Computed values

When monolayer PtTeSe stacked on monolayer ZrNBr is calculated with r2SCAN+rVV10 with HSE06 band edges (remark: this method failed a lab check: barrier for holes), the barrier height for holes going from ZrNBr to PtTeSe is -1.38 eV.
When tetragonal BaTiO$_3$(110) with a KDyS$_2$(10$\bar{1}$4) overlayer, fit 2 is calculated with r2SCAN+rVV10 with HSE06 band edges (remark: 4f levels left out), the barrier height for holes going from KDyS$_2$ to BaTiO$_3$ is 2.21 eV and the barrier height for electrons going from BaTiO$_3$ to KDyS$_2$ is 2.09 eV.